DFT results

transition-state theory on rev-vdW-DF2//r2SCAN+rVV10 (no better than guessing on published processes) gives the initial uptake of trimethylaluminium after the inhibitor (dimethylamino)trimethylsilane (100 Pa; a full layer wherever it stays) on bare W(110) surface relative to amorphous SiO2 with 4.1 OH nm⁻² (precursor partial pressure 10 Pa) (remark: this method missed its lab check on sticking probabilities; first steps on ideal surfaces, not a film's selectivity; one patch of a glass that a learned potential made; the limits are for a further step that takes 1 s or no time; the slab has a lower form; this approach missed its lab check on selectivity; uptake on SiO2 is rough; uptake on W(110) is rough) a lower limit of log10 r_uptake(W(110)) − log10 r_uptake(SiO2) at 150 °C of 12.9, a lower limit of log10 r_uptake(W(110)) − log10 r_uptake(SiO2) at 250 °C of 10.6, an upper limit of log10(R_W(110)/R_SiO2) for uptake at 150 °C of 16.7 and an upper limit of log10(R_W(110)/R_SiO2) for uptake at 250 °C of 15.0.